crystal	space group	theory	result
URhGe2	Immm	r²SCAN	U 6d orbital occupancy per atom 2.6; EF-referenced center of mass of the occupied U 6d partial DOS -3.19 eV; U 5f orbital occupancy per atom 2.9; EF-referenced center of mass of the occupied U 5f partial DOS -0.69 eV; Rh 4d orbital occupancy per atom 8.3; EF-referenced center of mass of the occupied Rh 4d partial DOS -3.08 eV
Sc3Zn9Ga2	Immm	r²SCAN	Ga 4p orbital occupancy per atom 3.4; EF-referenced center of mass of the occupied Ga 4p partial DOS -3.35 eV
SrY2TiN4	Cmcm	r²SCAN	Y 4d orbital occupancy per atom 1.5; Y 4d-band center vs. VBM (occupied states) -1.97 eV; Ti 3d orbital occupancy per atom 2.3; Ti 3d-band center vs. VBM (occupied states) -2.49 eV; N 2p orbital occupancy per atom 4.3; N 2p-band center vs. VBM (occupied states) -1.83 eV
Li2Ni3(P2O7)2	P21/c	r2SCAN+U	Ni 3d orbital occupancy per atom 8.2; Ni 3d-band center vs. VBM (occupied states) -2.30 eV; P 3p orbital occupancy per atom 1.1; P 3p-band center vs. VBM (occupied states) -5.57 eV; O 2p orbital occupancy per atom 5.1; O 2p-band center vs. VBM (occupied states) -3.21 eV
Pb2AuNpO8	C2/m	r²SCAN	Pb 6s orbital occupancy per atom 1.2; EF-referenced center of mass of the occupied Pb 6s partial DOS -7.42 eV; Pb 6p orbital occupancy per atom 0.8; EF-referenced center of mass of the occupied Pb 6p partial DOS -4.50 eV; Au 5d orbital occupancy per atom 8.8; EF-referenced center of mass of the occupied Au 5d partial DOS -4.19 eV
Sr2Cu3AgGe4	P-4m2	r²SCAN	Ge 4p orbital occupancy per atom 3.4; EF-referenced center of mass of the occupied Ge 4p partial DOS -2.66 eV
Fe2VS4	Cm	r²SCAN	Fe 3d orbital occupancy per atom 6.2; Fe 3d-band center vs. VBM (occupied states) -4.03 eV; V 3d orbital occupancy per atom 3.7; V 3d-band center vs. VBM (occupied states) -2.12 eV; S 3p orbital occupancy per atom 4.8; S 3p-band center vs. VBM (occupied states) -3.70 eV
LaNiCuGa2	P4/nmm	r²SCAN	La 5d orbital occupancy per atom 2.2; EF-referenced center of mass of the occupied La 5d partial DOS -2.46 eV; La 4f orbital occupancy per atom 0.2; EF-referenced center of mass of the occupied La 4f partial DOS -1.65 eV; Ni 3d orbital occupancy per atom 8.8; EF-referenced center of mass of the occupied Ni 3d partial DOS -1.75 eV
Al2TiBr8	Pnnm	r2SCAN+U+rVV10	Al 3p orbital occupancy per atom 1.6; Ti 3d orbital occupancy per atom 2.6; Ti 3d-band center vs. VBM (occupied states) -1.00 eV; Br 4p orbital occupancy per atom 5.4; Br 4p-band center vs. VBM (occupied states) -3.22 eV
YbIn3	Pm-3m	r²SCAN	In 5p orbital occupancy per atom 1.9; EF-referenced center of mass of the occupied In 5p partial DOS -2.97 eV
KPaPd2Sb2	P-3m1	r2SCAN+rVV10	K 3p orbital occupancy per atom 6.0; K 3p-band center vs. VBM (occupied states) -14.41 eV; Pa 6d orbital occupancy per atom 3.0; Pa 5f orbital occupancy per atom 1.6; Pa 5f-band center vs. VBM (occupied states) -1.23 eV; Pd 4d orbital occupancy per atom 9.2
RbAg2VCl8	P-1	r2SCAN+rVV10	Rb 4p orbital occupancy per atom 6.0; Rb 4p-band center vs. VBM (occupied states) -9.43 eV; Ag 4d orbital occupancy per atom 9.7; Ag 4d-band center vs. VBM (occupied states) -2.47 eV; V 3d orbital occupancy per atom 3.4; V 3d-band center vs. VBM (occupied states) -3.07 eV